DFT results

HSE06, on the structure from r²SCAN gives rock-salt CaSe a HSE06 electronic dielectric constant of 4.97. Experiment gives it an electronic permittivity of 5.04 (rock-salt).